PBEsol run on wurtzite AlN [P63mc], +0.5% biaxial strain in the (0001) plane finished: isotropic aggregate VS = 6.064 km s⁻¹, θD from elastic constants = 913.7 K; vs lab value: unstrained AlN (P63mc): Debye temperature = 1150 K (298 K); unstrained AlN (wurtzite, P63mc): transverse speed of sound = 6333 m/s
PET-OMAD-S (machine-learned potential) run on Mg8Pb3Ge [Pm-3m] finished: isotropic aggregate VS = 2.339 km s⁻¹, θD from elastic constants = 262.1 K
PBEsol run on Ga2AlN3 [I-4m2], -1% biaxial strain parallel to (001) finished: isotropic aggregate VS = 4.558 km s⁻¹, θD from elastic constants = 679.6 K
PBEsol run on famatinite-type In0.25Ga0.75P finished: isotropic aggregate VS = 3.264 km s⁻¹, θD from elastic constants = 389.4 K